| crystal | case | method | Hirshfeld partial charge on lanthanum [e] | net charge on each Cl atom from Hirshfeld population analysis [e] | Hirshfeld charge on the NEt2 ligand [e] |
|---|---|---|---|---|---|
| gaseous LaCl2(NEt2) | name: dichloro(diethylamido)lanthanum | ωB97X-D3(BJ) | 0.88 | -0.36 | -0.15 |